| crystal | symmetry | method | lowest q = 0 optical phonon frequency ν<sub>opt</sub> (minus sign if imaginary) [cm-1] | average high-frequency dielectric constant | directionally averaged long-wavelength refractive index | Δn (n<sub>e</sub> − n<sub>o</sub>) |
|---|---|---|---|---|---|---|
| Ca<sub>2</sub>OPo | P4/nmm | GAM | 51.33 | 6.805 | 2.609 | -0.235 |